Computed values

Task: estimate the r2SCAN+rVV10 result for tetragonal Ca4MgSn3 in I4/mcm.
Answer: net magnetization 0.0 μB/atom